First-principles data

wurtzite GaN (#186), cerium on the gallium site (Ce_Ga) | DD-RSH-CAM | distance from the Ce atom to its nearest neighbour, N (charge +1): 2.14 Å | displacement of the Ce atom from the lattice site (charge +1): 0.05 Å | distance from the Ce atom to its nearest neighbour, N (charge 0): 2.24 Å | displacement of the Ce atom from the lattice site (charge 0): 0.03 Å
h-BN, cerium on the boron site (Ce_B) | r²SCAN+rVV10 | distance from the Ce atom to its nearest neighbour, N (charge +1): 2.11 Å | displacement of the Ce atom from the lattice site (charge +1): 1.09 Å | distance from the Ce atom to its nearest neighbour, N (charge 0): 2.21 Å | displacement of the Ce atom from the lattice site (charge 0): 1.13 Å | distance from the Ce atom to its nearest neighbour, N (charge -1): 2.22 Å | displacement of the Ce atom from the lattice site (charge -1): 1.20 Å